Simulation summary

Calculations on atomic hydrogen adsorbed as a layer on Al/Co-terminated CoAl(110) (periodic surface cell of 0.91 square nanometres) with rev-vdW-DF2 yield a work function at an adsorbate density of 17.6 nm⁻² of 4.33 eV, an adsorbate Bader charge, averaged over the adlayer, at 17.6 adsorbates/nm² of -0.40 e, a work function at an adsorbate density of 19.7 nm⁻² of 4.24 eV, an adsorbate Bader charge, averaged over the adlayer, at 19.7 adsorbates/nm² of -0.39 e, a work function at an adsorbate density of 21.9 nm⁻² of 4.50 eV and an adsorbate Bader charge, averaged over the adlayer, at 21.9 adsorbates/nm² of -0.38 e.
With r2SCAN, we obtain for an ordered alloy with Sn on 1 of 8 Si sites in Si (Fd-3m) (neutral Si7Sn cell of symmetry P-43m, in tension along [111], other stresses relaxed) a σ_true (tension, ε = 1%) of 1.68 GPa, a σ_true (tension, ε = 2.5%) of 4.12 GPa, a σ_true (tension, ε = 5%) of 7.91 GPa, a σ_true (tension, ε = 7.5%) of 11.3 GPa, a σ_true (tension, ε = 10%) of 14.2 GPa and a σ_true (tension, ε = 12.5%) of 16.4 GPa.
With scalar-relativistic ωB97M-V, we obtain for a free pair of neutral boron and tin atoms (ΔE = E_pair − ΣE_atom, lowest electronic state identified) (remark: not checked against measurements) an interaction energy at a separation of 0.4 Å of 993.8 eV, an interaction energy at a separation of 0.45 Å of 737.2 eV, an interaction energy at a separation of 0.5 Å of 556.9 eV, an interaction energy at a separation of 0.6 Å of 320.7 eV, an interaction energy at a separation of 0.7 Å of 188.3 eV and an interaction energy at a separation of 0.8 Å of 114.5 eV.
With r2SCAN+rVV10, we obtain for Si2H6 adsorbed on Si0.5Ge0.5(100)-(2×1), with one H on each dimer atom (1.22 nm² cell) (remark: one random arrangement of the alloy) a dipole moment change per cell upon adsorption (positive end outward = positive) of -0.02 e Å, a zero-point energy correction to the adsorption energy of 0.04 eV and an entropy change upon adsorption within the harmonic approximation, T = 250 °C, p = 1 bar of -140 J/(mol K).
Calculations on tetragonal (P42/nmc) ZrO2 doped with 3.12 at.% Te (cation basis) (unstressed, disorder represented by a single Zr31TeO64 quasirandom cell) with r2SCAN (remark: the same calculation in r2SCAN+rVV10 missed its lab check) yield an energy referenced to the polar Pca21 structure of 40.7 meV per formula unit.
With r2SCAN, we obtain for Os_Si in 4H-SiC (at a hexagonal (h) Si lattice site, total spin moment 0 μB in the 0 charge state and 1 μB in the -1 charge state) (remark: such energies were too low in their lab check) a Franck-Condon photoionization energy for electron release from charge -1 of 0.42 eV and a vertical emission energy for radiative hole capture at charge state -1 of 2.18 eV.
With B2GP-PLYP-D3(BJ)//ωB97X-D3(BJ), we obtain for the gas-phase dissociative electron attachment e⁻ + SiH3(NHMe) → SiH3⁻ + NHMe (remark: not checked against measurements) a thermodynamic threshold (T = 0 K) of 2.80 eV.
With DD-PBE0 on HSE06 geometries, we obtain for the O_i–O_i pair in α-quartz SiO2 (charge -1, spin 1/2, about C1 symmetry, nucleus: Si with 4 O at 1.61 to 1.62 Å, 2.92 Å from the atom with the most spin) (remark: the isotropic part lacks core polarization) a ²⁹Si Fermi contact term of 0.99 MHz and a silicon-29 dipolar hyperfine coupling constant (A∥ − A_iso)/2 of -0.60 MHz.
With optB88-vdW//rev-vdW-DF2, we obtain for CH2OH adsorbed on Si-terminated tetragonal WSi2(112) (remark: the same calculation in rev-vdW-DF2 missed its lab check) an E_f [CH4(g)/H2O(g)/H2(g) reference] of 0.54 eV.
Calculations on randomly placed interstitial H atoms in RuAl (Pm-3m) (11.8 defects per 100 lattice sites) with PBEsol yield a volumetric mass density of 7.85 g/cc and a ΔV/V_0 vs. the defect-free crystal with equal site count (uncertainty ≥ 0.5 percentage points) of 2.9 %.
With ωB97M-V//ωB97X-D3(BJ), we obtain for H-atom loss on electron ionization of gaseous GaH(OH)2 (products: Ga(OH)2⁺ + H + 2 e⁻) (remark: not checked against measurements) a thermodynamic threshold (T = 0 K) of 11.14 eV.
Calculations on Fe_Ga in monoclinic Ga2O3 (charge 0, spin 5/2, on the Ga site with 6 O at a mean 2.00 Å, about Cs symmetry, nucleus: Fe with 6 O at 1.96 to 2.12 Å, part of the defect and with the most spin) with DD-PBE0 on HSE06 geometries yield an atomic spin population (Voronoi partitioning) of 4.323 electrons.
Calculations on CH2CHCH2* ⟶ CH2CHCH* + H* at the Si-terminated (011) facet of IrSi (lattice constants b < a < c) with optB88-vdW//rev-vdW-DF2 (remark: not checked against measurements) yield a ΔE of reaction with adsorbates at infinite separation of 0.18 eV.
With r2SCAN+rVV10//rev-vdW-DF2, we obtain for Mo(EtCp) adsorbed on Mo(110) (remark: the same calculation in rev-vdW-DF2 missed its lab check) a formation energy E_f with respect to solid molybdenum and gaseous CH4 and H2 of 6.36 eV.
With rev-vdW-DF2, we obtain for the reaction MoOCl4* + Si* → MoOCl3* + SiCl* on Si-terminated Mo5Si3(110) (remark: this method puts whole depositions too far uphill; a bond is so stretched that an adsorbate may be little more than its pieces) a ΔE of reaction with adsorbates at infinite separation of -1.05 eV.
With HSE06, we obtain for interstitial H in amorphous InGaZnO4 (cooled at 3 K/ps) (mean over 6 sites with 1 Ga + 1 Zn around the site) (remark: a learned potential made the glass; probably too shallow; leaves out levels buried in the valence band) an occupied H single-particle level referenced to the conduction band edge, charge -1 of -1.92 eV.
With optB86b-vdW on r2SCAN geometries, we obtain for Ru migration by the vacancy mechanism in TaC (Fm-3m) (on Ta's site, paired with a vacancy of Ta) (remark: not checked against measurements) an E_b(solute–vacancy), with E_b > 0 for attraction of 0.23 eV.
Calculations on the polar Pca2₁ phase of HfO2 with 18.8 cat.% La and compensating vacancies on 4.69% of O sites (unstressed, disorder represented by a single Hf26La6O61 quasirandom cell) with r2SCAN+rVV10 (remark: the polar phase is strongly distorted) yield an effective coordination number of La of 7.1, an average length of bonds to La of 2.432 Å, an effective coordination number of Hf of 6.5, an average length of bonds to Hf of 2.129 Å, an effective coordination number of O of 3.2 and an average length of bonds to O of 2.153 Å.
Calculations on (K, Ta) co-doped Ruddlesden-Popper Sr2TiO4 (1 K on Sr sites and 1 Ta on Ti sites per 4 formula units) (lowest arrangement found, stress-free, space group Pmm2, the ideal Ruddlesden-Popper cell's axes a ≤ b, single domain at 0 K and fixed strain) with LDA (remark: the same calculation in r2SCAN+rVV10 missed its lab check) yield an ε_r along b between E = −1 and +1 MV/cm of 78.4, a P_ind along b at 1 MV/cm of 6.86 μC/cm2 and an energy storage density at 1 MV/cm along b of 3.22 J/cm³.
With PBE0-D3(BJ)//ωB97X-D3(BJ), we obtain for the gas-phase dissociative ionization e⁻ + GaBr3(PMe3) → GaBr3⁺ + PMe3 + 2 e⁻ (remark: not checked against measurements) a thermodynamic threshold (T = 0 K) of 11.85 eV.
Calculations on Ni_i in sapphire (Al2O3) (q = 0) with r2SCAN yield an average net Bader charge of 2 oxygen atoms at a distance of 1.8 Å from the defect centre of -1.58 e, an average net Bader charge of 2 aluminum atoms at a distance of 2.2 Å from the defect centre of 2.48 e, an average net Bader charge of 2 oxygen atoms at a distance of 2.2 Å from the defect centre of -1.67 e, a Bader charge of one Al atom 2.3 Å from the defect center of 2.50 e, an average net Bader charge of 2 aluminum atoms at a distance of 2.5 Å from the defect centre of 2.52 e and a Bader charge of one O atom 2.6 Å from the defect center of -1.68 e.
With r2SCAN on PBEsol geometries, we obtain for Sn on Ir's site at the 1/2⟨110⟩ edge dislocation in Ir (Fm-3m) (dislocation with b = 1/2⟨110⟩ lying along ⟨112⟩ in the (111) slip plane, defect–image distance 9.4 Å along the line) (remark: this method missed its lab check in other metals) a segregation energy to the dislocation, sign chosen so that positive means attraction of 1.46 eV.
Calculations on Cr_Si in β-Si3N4 (charge +1, spin 1/2, about Cs symmetry, nucleus: N with 2 Si at 1.76 to 1.77 Å and 1 Cr at 1.77 Å, 1.77 Å from the atom with the most spin, mean of 3 alike) with HSE06 yield a ¹⁴N principal hyperfine coupling constant (smallest in magnitude) of -4.24 MHz, a ¹⁴N HFC principal value A_ii (second largest in magnitude) of -8.13 MHz, a ¹⁴N HFC tensor principal value of greatest magnitude of -16.9 MHz and a part of the ¹⁴N hyperfine constant a_iso due to core-electron spin polarization of 4.43 MHz.
With HSE06, we obtain for Nb on La's site in hexagonal La2O3 (P-3m1) (remark: less sure for a partly filled d or f shell; r2SCAN misplaces the host's 4f levels; a charge may not be stable; the host's gap may be too narrow) a double acceptor level (-1/-2) above E_v of 5.01 eV and a double acceptor level (-1/-2) below E_c of 0.26 eV.